Simulation summary

DFT-r2SCAN gives hexagonal ordered MoAs0.4P0.6 (P-6m2) a ρph(300 K) in the ab plane of 15.05 uOhm cm, a phonon-limited electrical resistivity ρc at 300 K of 11.55 uOhm cm, an electron-phonon coupling parameter of 0.290 and an electronic mean free path at T = 300 K of 8.850 nm. GW (G₀W₀@HSE06) predicts that Pb3S2Se (Cmcm) has a calculated band gap Eg of 1.51 eV. r2SCAN+rVV10 gives CrAg5 (Cmmm) an E_form of 0.12 eV/atom. r2SCANh predicts that monoclinic AgS2Sc (C2) has a calculated lowest direct bandgap of 2.712 eV. DFT (LDA) predicts that rhombohedral AuLa2Pt (R3m) has a calculated band gap Eg of 0.00 eV. optB86b-vdW predicts that monoclinic ordered Zn0.75Cd0.25S0.5Se0.5 (Cm) (remark: doubtful: it includes the strain energy of another functional's geometry) has a mixing energy relative to Cd2SSe and Zn2SSe in the Cm structure of 8.427 meV per atom. DFT-r2SCAN gives La2Mn2O3S2 (I4/mmm) (on the lattice of La2Fe2O3S2) a mean nearest-neighbour distance of 2.312 Å and a ⟨dNN⟩ (Mn site, 2-fold coordination) of 2.014 Å. DFT-HSE06 gives tetragonal SnTi3 (I4/mmm) a density of electronic states g(E) within roughly 0.2 eV on either side of the Fermi level of 0.766 states/eV per atom and an average band velocity magnitude at EF of 3.174 10⁵ m/s. DFT-r2SCAN gives rhombohedral ordered Cd0.2Hg0.8Se0.4Te0.6 (R3m) an E_form of -0.28 eV/atom. HSE12s gives AlCd (P-3m1) (4 + 4 superlattice) (remark: doubtful: differences from other cells or methods may come from unequal k-meshes, smearings or other settings) a density of electronic states g(E) within roughly 0.4 eV on either side of the Fermi level of 0.341 states/eV per atom. DFT-r2SCAN gives orthorhombic Br3In2Na (Immm) (remark: without LO-TO splitting) a highest Γ-point phonon frequency of 155 1/cm. DFT-PBEsol predicts that Sc2HfN3 (I4/mmm) has a bulk modulus K of 239 GPa. DFT-PBEsol predicts that orthorhombic SiZn3 (Cmmm) (remark: without LO-TO splitting) has a highest Γ-point phonon frequency of 234 1/cm. DFT-PBEsol gives KSc2NbO6 (R3) (on the lattice of KLu2NbO6) (remark: without LO-TO splitting) a highest Γ-point phonon frequency of 665 1/cm. DFT-r2SCAN predicts that tetragonal Al2HfN4Zn (I-42m) (remark: doubtful) has a directionally averaged hole effective mass (harmonic mean) of 2.203 m₀. DFT-PBEsol gives tetragonal ordered Mg0.5Cd0.5O (I-42d) a longitudinal sound velocity vl (polycrystalline) of 5.465 km/s, an aggregate shear-wave velocity VS of 2.426 km/s and a Debye temperature ΘD from the average sound velocity of 339.7 K. In the lab, unstrained Sc2O3 (cubic, Ia-3) shows a band gap of 6.0 eV. DFT-HSE06 gives Sc2O3 (Immm) (on the lattice of Ti2O3) a calculated band gap Eg of 4.84 eV. DFT-HSE06 predicts that tetragonal Al2Co3Si (P4/mmm) has a density of electronic states g(E) within roughly 0.2 eV on either side of the Fermi level of 0.236 states/eV per atom, a near-EF spin polarization of 18.62 % and a max. atomic spin moment ms of 0.852 μ_B. DFT-PBEsol predicts that orthorhombic Co2CuMn2Zr (Imm2) (remark: not the ground state) has a net magnetic moment μ of 0.57 μB per atom. optB86b-vdW predicts that CoPd7 (I4/mmm) has a density of electronic states g(E) within roughly 0.2 eV on either side of the Fermi level of 1.506 states/eV per atom, a near-EF spin polarization of -49.28 % and a max. atomic spin moment ms of 2.117 μ_B. DFT-r2SCAN predicts that tetragonal ordered Hf0.5Ti0.5SiO4 (I-4m2) has an average lattice thermal conductivity at 300 K of 10.66 W/(m·K), a κL perpendicular to c at 300 K of 11.02 W/(m·K), a κL along the c axis at 300 K of 9.937 W/(m·K) and a lattice thermal conductivity (κxx + κyy + κzz)/3 at 300 K with one isotope per element of 10.72 W/(m·K). r2SCAN+D4 gives CsAlSe2 (Ama2) (remark: doubtful: it includes the strain energy of another functional's geometry) an E_form of -1.34 eV/atom. PET-MAD-S 1.6 (machine-learned potential) predicts that monoclinic CuIr4Pd5 (P2/m) has a cell volume per atom of 14.3 A^3/atom. DFT (LDA) gives tetragonal AlCuPt2 (I4/mmm) a cell volume per atom of 13.3 A^3/atom.